Q: What does r²SCAN+rVV10 give for cubic SrTiO₃(100) covered by hexagonal WN(101̄2) (remark: this method failed a lab check: work of separation)?
A: The work of separation is 2.95 J/m².